crystal  system  method  closest bonding distance of adsorbate C to surface Mo [Å]
SiPh(OMe)3 adsorbed on bare Mo(110)  coverage 0.65 per nm², intact  rev-vdW-DF2  2.19